Calculated properties

With DFT (r2SCAN), we obtain for Ba2Ga3Pd (space group Fmmm) a resistivity–mean free path product along the worst axis of 55.8 ×10⁻¹⁶ Ω m².